PbTl, (11-20)-oriented film, t_film ≈ 10 Å, surface ∥ parent {110}_cubic
functional: PBE
E_vac − EF: 3.56 eV

WTa2Si6, (001)-oriented film, film thickness ca. 13 Å, {0001} surface in the underlying hexagonal setting, Nb substitution at the outermost Ta positions
functional: PBE
E_vac − EF: 3.95 eV

PdP2 [C2/c], (100) surface, 11.8 Å film
functional: r2SCAN
E_vac − EF: 5.20 eV

(001) TiSi2-type titanium digermanide surface, film 11.0 angstroms in thickness
functional: revPBE
E_vac − EF: 3.99 eV